DFT results

compound	space group	system	theory	extinction ratio of the wire-grid polariser at a wavelength of 365 nm [dB]	wire-grid polarizer transmittance at 365 nm [%]
Pd3As	I-4	-	Meep, on r²SCAN	24.9	65
orthorhombic La2CoO4	-	-	Meep, on r²SCAN+U with the gap of HSE06	0.2	96
V3(P2O7)2	P2_1/c, no. 14	-	Meep, on r²SCAN+U	1.7	88
PuFeAl	P-62m	-	Meep, on r²SCAN	28.5	66
Mg3ZnTe4	P-43m, no. 215	-	Meep, on r²SCAN+rVV10 with the gap of HSE06	3.2	91
HfTiAl	P6_3/mmc, no. 194	-	Meep, on r²SCAN	29.4	66
Cd2Mn3O8	C2/m, no. 12	-	Meep, on r²SCAN+U with the gap of HSE06	2.0	94
MgV2TeO7	P-1, no. 2	-	Meep, on r²SCAN with the gap of HSE06	1.5	92
Mn3Ga2O8	C2/m, no. 12	-	Meep, on r²SCAN+U with the gap of HSE06	1.3	94
TlAgTe3	C2/c, no. 15	-	Meep, on r²SCAN with the gap of HSE06	30.7	65
Sc4GeTe3	Cmmm, no. 65	gap: HSE06, wavelength: 365, period: 100, width: 30, height: 150	Meep, on PBEsol	29.4	65
MnSn(BO3)2	R-3, no. 148	-	Meep, on r²SCAN with the gap of HSE06	0.0	96
Er11Ir4Tl9	Cmmm, no. 65	-	Meep, on r²SCAN	27.1	66
SmSbTe	P4/nmm, no. 129	-	Meep, on r²SCAN	30.1	65
copper(II) chromite (CuCr2O4)	I4_1/amd, no. 141	-	Meep, on r²SCAN+U with the gap of HSE06	6.7	72
VMnCoGa	P-43m, no. 215	-	Meep, on r²SCAN	38.9	65
Co2AlO4	Imma, no. 74	-	Meep, on r²SCAN with the gap of HSE06	5.2	87
Mn2Pt5Ge	Pbam	-	Meep, on r²SCAN	30.5	66
Mg2Ni4C	I4_1/amd, no. 141	-	Meep, on r²SCAN	22.7	65
SrZnSb2	P4/nmm	-	Meep, on r²SCAN+rVV10	35.4	64
Zr6C3O2	C2/m, no. 12	-	Meep, on r²SCAN	18.3	64
Y4GeSi3	Pmm2	-	Meep, on r²SCAN	32.4	65
BaCu2(AsO4)2	P2_1/c, no. 14	-	Meep, on r²SCAN with the gap of HSE06	0.0	96
V3H4	Fd-3m, no. 227	-	Meep, on r²SCAN	27.1	68